Simulation summary

dissociative ionization of gaseous AsH2(NiPr2) to AsH2⁺ + NiPr2 + 2e⁻ by electron impact
functional: ωB97M-V//ωB97X-D3(BJ)
remark: not checked against measurements
0 K thermochemical limit for the reaction: 11.47 eV

alpha-quartz GeO2, H interstitial defect adjacent to an Al dopant on a Ge site (H_i–Al_Ge), in its lowest form at each charge
functional: r2SCAN
remark: not checked against measurements
defect relaxation volume for q = 0: 4.7 Å3
rate of change of formation energy with (001) in-plane biaxial tensile strain at charge 0: -18 meV/%
strain sensitivity of the defect formation energy under [100] uniaxial tensile stress, signed minimum over orientations (q = 0): -23 meV/%
maximum ∂E_form/∂ε over orientations, uniaxial tension along [100] with lateral relaxation, charge state 0: 14 meV/%

a-Sc2O3, one H2 molecule, at one cell's bottleneck, in a ring of 4 Sc and 4 O atoms, centred 1.71 Å from the nearest atom of the undisturbed glass, closest contact H to O 1.76 Å
functional: rev-vdW-DF2 on r²SCAN+rVV10 geometries
remark: not checked against measurements; a learned potential made the glass; for the intact gas, which may also react with the glass
activation energy of permeability (peak of the lowest-barrier path across the glass, gas-phase reference): 1.85 eV
bottleneck energy of the easiest diffusion path through the glass, relative to the most stable site: 1.28 eV

dissociation step Mo(NH3)(PF3)3(ad) → Mo(PF3)3(ad) + NH3(ad) on β-Mo2N(001) with mixed Mo/N termination
functional: harmonic transition-state theory on RPBE//rev-vdW-DF2
log10(k_f/s⁻¹) at 200 °C: 12.8
log10(k_f/s⁻¹) at 300 °C: 12.9
log10(k_f/s⁻¹) at 400 °C: 12.9

wurtzite Al0.67Sc0.33N(0001) film sandwiched between two Pt(111) electrodes under short-circuit boundary conditions, 8 cation planes thick, ordered alloy with zigzag chains of the rarer cation, fcc Pt strained to fit the film, single domain, with 1/3 O added for each outermost cation at its top interface, polarized toward the top interface
functional: r²SCAN+rVV10
remark: not checked against measurements
bulk value of the average out-of-plane cation–anion polar shift: 0.50 Å

clean (111) surface of iridium, band of the skeletal bend at C bonded to three C and Pt (mixed with the rock of CH2 bonded to C and Ir; the 3rd highest in wavenumber of 3 such; one mode per cell) at the reacting site after the step Pt(MeCp)Me3 → C9H15Pt* + H* (Pt(MeCp)Me3 dissociates at a C-H bond of the ring's methyl), 1.0 nm² cell
functional: rev-vdW-DF2
remark: not checked against measurements; the product may have lower forms
IR intensity per cell with the field normal to the surface: 0.0 km/mol

bare θ-TaN(0001), ending in Ta, ordered monolayer of the amine C4H11N (R-NH2 → RNH2*, R = butyl), 4.48 molecules per nm², 1 per cell
functional: r²SCAN+rVV10 on rev-vdW-DF2 geometries
remark: this kind of calculation missed its lab check; such changes were mostly too negative
work-function modification Δϕ due to the coating: -2.99 eV

pristine InP(110), surface In atom (bonded to 3 P, and to I of the adsorbate; 0.2 Å below the adsorbate-free surface's top heavy atom; one of 2 alike) beside reacted SiH2I2 (split into H2ISi (on In and P) and I (on In)), coverage 0.68 per nm²
functional: r²SCAN+rVV10
remark: other products may be lower
shortest In–P bond length: 2.52 Å
max. In-P bond distance: 2.66 Å
In–I(ads) bond length: 2.72 Å

thermal ALD of Pt on Pt(111) from Pt(acac)2, then N2H4, doses: 10 Pa for 2 s then 100 Pa for 10 s, with 5 s purges, acac: acetylacetonate
functional: a mean-field microkinetic model on r²SCAN+rVV10//rev-vdW-DF2 (worse than guessing on published processes)
remark: this model missed its lab check; the model has no sink for the precursor's carbon, so any that stays limits growth; self-limited growth
net Pt GPC at 300 °C: 1.8 atoms/nm²
net Pt GPC at 400 °C: 1.9 atoms/nm²

conversion of adsorbed HCOOH to adsorbed HCOO plus adsorbed hydrogen on Ru(0001) covered beforehand by 2.9 TMM per nm², 1.02 nm² cell, tmm: trimethylenemethane
functional: r²SCAN+rVV10//rev-vdW-DF2
remark: the same calculation in rev-vdW-DF2 missed its lab check on clean surfaces' barriers; the barrier may be too high, as the path starts above the reactants' lowest state
energy barrier for the surface reaction from the adsorbed initial state: 0.56 eV
reverse reaction barrier with respect to separately adsorbed products: 1.55 eV
transition-state destabilisation relative to the clean surface, both energies referenced to the gas (positive = less stable): 0.39 eV

otherwise H-terminated Ge(001)-(2×1), reaction SiH2Cl2(g) → SiH2Cl* + Cl* (dissociative adsorption; SiH2Cl goes to the P atom and Cl to the Ge atom) at the two atoms of one dimer (bare Ge and bare P), 2.56 nm² cell
functional: r²SCAN+rVV10
change in activation energy on including ZPE, with the adsorbed state as the initial state: -0.01 eV
ZPE contribution to the saddle-point energy relative to the separated reactants: 0.01 eV
zero-point energy correction to the adsorption energy before reaction: 0.02 eV
ZPE contribution to the overall reaction energy, from the separated reactants to the product: 0.01 eV

amorphous InGaZnO4 with 6.9 OH per nm², band of the wag of SiH2 bonded to N and O (one mode per cell) at the reacting site before the step O-H* + O-SiH2(NHtBu)* → (O)2SiH2* + tBuNH2 (earlier: SiH2(NHtBu)2 binds at O-H and loses NHtBu as tBuNH2), 1.2 nm² cell
functional: PBEsol
remark: not checked against measurements; one small patch, and a learned potential made the glass; rough, from few k-points
I_IR per cell (in-plane, x + y): 410 km/mol

interstitial O near the interface of Hf0.5Zr0.5O2/SiO2 on Si(001), 1.5 Å into the amorphous SiO2 from interface 2, the first interface of SiO2 with Hf0.5Zr0.5O2, bonded to 1 O + 1 Si at charge 0, bonded to 2 Si at charge -2
functional: HSE06
remark: one site in one model
net spin magnetic moment in charge state -2: 0.00 μ_B
d(O–Si), shortest bond of the O atom, q = -2: 1.584 Å
IAO partial charge on O (charge state -2): -0.93 e

bulk iron (space group Im-3m), etch reaction Fe(s) + 2 HCl(g) + TMEDA(g) → FeCl2(TMEDA)(g) + H2(g) (TMEDA = tetramethylethylenediamine)
functional: r²SCAN+rVV10
overall ΔE per removed atom: -1.69 eV

vapor-phase abstraction reaction of SiH(CH3)3 with chlorine atoms producing Si(CH3)3 and HCl
functional: transition-state theory with Eckart tunneling on CCSD(T)//ωB97X-D3(BJ)
remark: this method's rates of abstraction were about tenfold off measurements; in ωB97M-V at 300 °C it's limited by collisions, so only an upper bound; overstated, as the saddle lies below the reactants
log₁₀[k_∞(100 °C)/(cm³ molec⁻¹ s⁻¹)]: -9.3
log₁₀[k_∞(200 °C)/(cm³ molec⁻¹ s⁻¹)]: -9.3
log₁₀[k_∞(300 °C)/(cm³ molec⁻¹ s⁻¹)]: -9.3
log₁₀[k_∞(400 °C)/(cm³ molec⁻¹ s⁻¹)]: -9.2

•N≡Ga3 dangling bond with an added Cl, near the interface of Si3N4 on polar-face Al0.25Ga0.75N, 1.0 Å into the Al0.25Ga0.75N from interface 2, the N face, (000-1), of Al0.25Ga0.75N against Si3N4
functional: HSE06
remark: one site in one model; the passivant doesn't stay bonded at the defect; the defect moves or rebonds away from this site
net spin magnetic moment in charge state -2: 0.00 μ_B
d(Cl–Si), shortest bond of the Cl atom, q = -2: 2.173 Å
IAO partial charge on Cl (charge state -2): -0.30 e